r²SCAN run on Al [Fm-3m], Ag migration by the vacancy mechanism, on Al's site, paired with a vacancy of Al finished: magnetic moment of Ag (in the lowest state) = 0 μB, relaxation volume (in the lowest state) = -2.8 Å³, shortest Ag-Al distance (in the lowest state) = 2.80 Å